Simulation summary

Ca2PtGe2 (space group P4/mbm) / DFT (r2SCAN) / reflectance at a wavelength of 450 nm 44 % / reflectance at a wavelength of 550 nm 43 % / reflectance at a wavelength of 633 nm 41 % / reflectance at a wavelength of 650 nm 42 %
Bi3AuZr5 (space group P63/mcm, No. 193) / DFT (r2SCAN) / reflectance at a wavelength of 450 nm 44 % / reflectance at a wavelength of 550 nm 47 % / reflectance at a wavelength of 633 nm 50 % / reflectance at a wavelength of 650 nm 51 %
Ti2HfN3 (space group Immm, No. 71) / DFT (r2SCAN) / reflectance at a wavelength of 450 nm 24 % / reflectance at a wavelength of 550 nm 75 % / reflectance at a wavelength of 633 nm 85 % / reflectance at a wavelength of 650 nm 87 %
InRhZr (space group P-62m, No. 189) / DFT (r2SCAN) / reflectance at a wavelength of 450 nm 53 % / reflectance at a wavelength of 550 nm 54 % / reflectance at a wavelength of 633 nm 53 % / reflectance at a wavelength of 650 nm 53 %
Ag10SrBa (space group Pmmm, No. 47) / DFT (r2SCAN) / reflectance at a wavelength of 450 nm 70 % / reflectance at a wavelength of 550 nm 76 % / reflectance at a wavelength of 633 nm 78 % / reflectance at a wavelength of 650 nm 79 %
Ni6HfSc5 (space group Immm, No. 71) / DFT (r2SCAN) / reflectance at a wavelength of 450 nm 36 % / reflectance at a wavelength of 550 nm 33 % / reflectance at a wavelength of 633 nm 36 % / reflectance at a wavelength of 650 nm 38 %
ScPd2 (space group Pnma) / DFT (r2SCAN) / reflectance at a wavelength of 450 nm 44 % / reflectance at a wavelength of 550 nm 47 % / reflectance at a wavelength of 633 nm 49 % / reflectance at a wavelength of 650 nm 49 %
La2Pd4InP3 (space group P-4m2) / DFT (r2SCAN) / reflectance at a wavelength of 450 nm 42 % / reflectance at a wavelength of 550 nm 46 % / reflectance at a wavelength of 633 nm 43 % / reflectance at a wavelength of 650 nm 43 %
Al2ZnPt5 (space group Cmmm, No. 65) / DFT (r2SCAN) / reflectance at a wavelength of 450 nm 59 % / reflectance at a wavelength of 550 nm 56 % / reflectance at a wavelength of 633 nm 57 % / reflectance at a wavelength of 650 nm 58 %
AuMg2Ge (space group P4/mmm, No. 123) / DFT (r2SCAN) / reflectance at a wavelength of 450 nm 74 % / reflectance at a wavelength of 550 nm 87 % / reflectance at a wavelength of 633 nm 91 % / reflectance at a wavelength of 650 nm 91 %
Pd8Al2Sn (space group Immm) / DFT (r2SCAN) / reflectance at a wavelength of 450 nm 60 % / reflectance at a wavelength of 550 nm 64 % / reflectance at a wavelength of 633 nm 64 % / reflectance at a wavelength of 650 nm 63 %
Mg2LaSr (space group Fm-3m, No. 225) / DFT (r2SCAN) / reflectance at a wavelength of 450 nm 42 % / reflectance at a wavelength of 550 nm 66 % / reflectance at a wavelength of 633 nm 57 % / reflectance at a wavelength of 650 nm 59 %
Y4Se7 (space group P-42m, No. 111) / DFT (r2SCAN) / reflectance at a wavelength of 450 nm 23 % / reflectance at a wavelength of 550 nm 18 % / reflectance at a wavelength of 633 nm 13 % / reflectance at a wavelength of 650 nm 13 %
Ga2Ni4Ca3 (space group C2/m, No. 12) / DFT (r2SCAN) / reflectance at a wavelength of 450 nm 52 % / reflectance at a wavelength of 550 nm 53 % / reflectance at a wavelength of 633 nm 57 % / reflectance at a wavelength of 650 nm 57 %
InPd5Si (space group P4/mmm, No. 123) / DFT (r2SCAN) / reflectance at a wavelength of 450 nm 58 % / reflectance at a wavelength of 550 nm 63 % / reflectance at a wavelength of 633 nm 64 % / reflectance at a wavelength of 650 nm 63 %
SrGe3 (space group I4/mmm, No. 139) / DFT (r2SCAN) / reflectance at a wavelength of 450 nm 54 % / reflectance at a wavelength of 550 nm 62 % / reflectance at a wavelength of 633 nm 66 % / reflectance at a wavelength of 650 nm 66 %
Sc5CaSe6 (space group C2/m, No. 12) / DFT (r2SCAN) / reflectance at a wavelength of 450 nm 8 % / reflectance at a wavelength of 550 nm 19 % / reflectance at a wavelength of 633 nm 51 % / reflectance at a wavelength of 650 nm 55 %
tetragonal Nb3Si / DFT (r2SCAN) / reflectance at a wavelength of 450 nm 54 % / reflectance at a wavelength of 550 nm 56 % / reflectance at a wavelength of 633 nm 58 % / reflectance at a wavelength of 650 nm 58 %
In12AgLa4 (space group Im-3m, No. 229) / DFT (r2SCAN) / reflectance at a wavelength of 450 nm 63 % / reflectance at a wavelength of 550 nm 69 % / reflectance at a wavelength of 633 nm 72 % / reflectance at a wavelength of 650 nm 72 %
AlGa6La2 (space group P-3m1, No. 164) / DFT (r2SCAN) / reflectance at a wavelength of 450 nm 63 % / reflectance at a wavelength of 550 nm 65 % / reflectance at a wavelength of 633 nm 64 % / reflectance at a wavelength of 650 nm 63 %
Ti3Ga7 (space group C2/m) / DFT (r2SCAN) / reflectance at a wavelength of 450 nm 51 % / reflectance at a wavelength of 550 nm 54 % / reflectance at a wavelength of 633 nm 55 % / reflectance at a wavelength of 650 nm 56 %
Al2Zn9Mg3 (space group Immm, No. 71) / DFT (r2SCAN) / reflectance at a wavelength of 450 nm 79 % / reflectance at a wavelength of 550 nm 78 % / reflectance at a wavelength of 633 nm 72 % / reflectance at a wavelength of 650 nm 71 %
AuAgMg3 (space group Pm-3m, No. 221) / DFT (r2SCAN) / reflectance at a wavelength of 450 nm 81 % / reflectance at a wavelength of 550 nm 87 % / reflectance at a wavelength of 633 nm 87 % / reflectance at a wavelength of 650 nm 87 %
Pt2Ca2Sr3 (space group C2/m, No. 12) / DFT (r2SCAN) / reflectance at a wavelength of 450 nm 38 % / reflectance at a wavelength of 550 nm 61 % / reflectance at a wavelength of 633 nm 63 % / reflectance at a wavelength of 650 nm 63 %
La6Se5 (space group C2/m, No. 12) / r2SCAN+rVV10 / reflectance at a wavelength of 450 nm 26 % / reflectance at a wavelength of 550 nm 33 % / reflectance at a wavelength of 633 nm 44 % / reflectance at a wavelength of 650 nm 48 %
Pd4La3P4 (space group Immm, No. 71) / DFT (r2SCAN) / reflectance at a wavelength of 450 nm 39 % / reflectance at a wavelength of 550 nm 43 % / reflectance at a wavelength of 633 nm 44 % / reflectance at a wavelength of 650 nm 44 %
GaIn4Mg (space group Pmmm, No. 47) / DFT (r2SCAN) / reflectance at a wavelength of 450 nm 86 % / reflectance at a wavelength of 550 nm 86 % / reflectance at a wavelength of 633 nm 87 % / reflectance at a wavelength of 650 nm 87 %
Al2NiY6 (space group P-62m, No. 189) / DFT (r2SCAN) / reflectance at a wavelength of 450 nm 49 % / reflectance at a wavelength of 550 nm 47 % / reflectance at a wavelength of 633 nm 45 % / reflectance at a wavelength of 650 nm 45 %
Sn7Pt2Sr3 (space group Cmmm, No. 65) / DFT (r2SCAN) / reflectance at a wavelength of 450 nm 45 % / reflectance at a wavelength of 550 nm 54 % / reflectance at a wavelength of 633 nm 59 % / reflectance at a wavelength of 650 nm 60 %
SnBi3 (space group R-3m) / r2SCAN+rVV10 / reflectance at a wavelength of 450 nm 83 % / reflectance at a wavelength of 550 nm 83 % / reflectance at a wavelength of 633 nm 81 % / reflectance at a wavelength of 650 nm 81 %
AuPdTa3 (space group I4mm, No. 107) / DFT (r2SCAN) / reflectance at a wavelength of 450 nm 51 % / reflectance at a wavelength of 550 nm 51 % / reflectance at a wavelength of 633 nm 52 % / reflectance at a wavelength of 650 nm 53 %
InPdY2 (space group P4/mmm, No. 123) / DFT (r2SCAN) / reflectance at a wavelength of 450 nm 45 % / reflectance at a wavelength of 550 nm 51 % / reflectance at a wavelength of 633 nm 50 % / reflectance at a wavelength of 650 nm 50 %